Si(111)/SiO$_{2}$ interface (model A) with Si hopping via O-Si⁴⁺-O around site 19 (θ(Si-O-Si) = 140°, 130°)
functional: PET-MAD (a learned potential)
formation energy referenced to the atom in crystalline Si: 4.20 eV
reaction energy ΔE for the diffusion step: 0.0747 eV

phosphorus diffusion via the O–Si⁴⁺–O path around site 28 (∠Si–O–Si = 142° and 130°) in Si(110)/SiO$_{2}$ interface model C strained by +5.0%
functional: PET-MAD (a learned potential)
formation energy referenced to the atom in crystalline Si: 4.67 eV
reaction energy ΔE for the diffusion step: -1.23 eV